First-principles data

[HSE06 hybrid DFT] cubic GaAs (110) on cubic ZnSe (110) (remark: this method missed its lab check): CBO (GaAs relative to ZnSe) = 0.01 eV [observed: the interface of GaAs with ZnSe: conduction band offset 0.05 eV (in size, crystalline ZnSe on GaAs(100), photoemission)]
[HSE06 hybrid DFT] chalcopyrite CuInTe2 (110) on B3 AlSb (110) (remark: this method missed its lab check): CBO (CuInTe2 relative to AlSb) = -0.71 eV
[HSE06 hybrid DFT] chalcopyrite CuInTe2 (110) on cubic ZnTe (110) (remark: this method missed its lab check): CBO (CuInTe2 relative to ZnTe) = -0.78 eV
[r2SCAN+rVV10 with HSE06 band edges] cubic GaP (100) on cubic AlP (100), coincidence cell 2 (remark: this method missed its lab check): CBO (GaP relative to AlP) = 0.62 eV
[HSE06 hybrid DFT] cubic AlAs (110) on cubic InP (110) (remark: this method missed its lab check): CBO (AlAs relative to InP) = 0.41 eV
[r2SCAN+rVV10] cubic ZnTe (110) on cubic InP (110) (remark: this method missed its lab check): CBO (ZnTe relative to InP) = 0.89 eV
[HSE06 hybrid DFT] F-43m CdSe(110) on F-43m InAs(110) (remark: this method missed its lab check): CBO (CdSe relative to InAs) = 0.26 eV
[r2SCAN+rVV10] cubic AlP (110) on cubic GaAs (110) (remark: this method missed its lab check): CBO (AlP relative to GaAs) = -0.19 eV